| Formula | Space group | Case | Functional | Result |
|---|---|---|---|---|
| LiCuTi4S8 | F-43m | -2% uniaxial strain along [111] | GFN1-xTB (tight binding) | D(E) averaged from about 0.4 eV below to about 0.4 eV above E_F 0.919 states/eV per atom; strain energy 1.789 meV atom⁻¹; uniaxial tensile stress (negative in compression) -1.733 GPa |
| VTaSe4 | P-6m2 | collinear AFM, moments changing sign from one (0001) plane to the next | DFT-PBE | D(E) averaged from about 0.4 eV below to about 0.4 eV above E_F 0.532 states/eV per atom; maximum site-projected spin moment 0.909 μB |